| Crystal | System | Method | Closest O(ads)–Ir(surf) contact [Å] | Maximum O–C bond distance in the adsorbate [Å] |
|---|---|---|---|---|
| CO2 adsorbed on F-precovered Ir(111) with 13.6 F atoms per nm² | cell cross-section 1.03 nm^2 | rev-vdW-DF2 | 2.14 | 1.19 |